Computed values

Task: estimate the r²SCAN with independent particles and HSE06's gap, at 193 nm result for BaCa₂MgSi₂O₈ (P3̄) (gap: HSE06, wavelength: 193, thickness: 500).
Answer: real part of the refractive index at 193 nm (provided the direct gap exceeds the photon energy) 2.01 and birefringence at 193 nm (if below the direct band gap) 0.039